Within HSE12, the (110) surface plane of Sr3Al2Ge4 in C2/m, no. 12 (3.9 Å thick film) is found to have a theoretical minimum direct energy gap of 0.750 eV.